First-principles data

monoclinic HfO2, Sn on the Hf site, charge state -2; PBEsol; separation between tin and its 4th closest neighboring oxygen atom: 2.38 Å; Sn–O stretching force constant for the 4th nearest O atom: 1.3 eV/Å²; separation between tin and its 5th closest neighboring oxygen atom: 2.46 Å; Sn–O stretching force constant for the 5th nearest O atom: 0.5 eV/Å²; separation between tin and its 6th closest neighboring oxygen atom: 2.52 Å; Sn–O stretching force constant for the 6th nearest O atom: 0.7 eV/Å²